Calculations on a surface Ti atom (bonded to H and 5 N; 0.1 Å below the adsorbate-free surface's top heavy atom; one of 2 alike) beside intact adsorbed SiH4 on pristine TiN(100) (0.86 nm⁻² coverage) with r2SCAN on r2SCAN+rVV10 geometries yield a Bader charge of Ti (ground state) of 1.83 e and a Bader charge of Ti (with the core hole, counting its charge) of 1.45 e.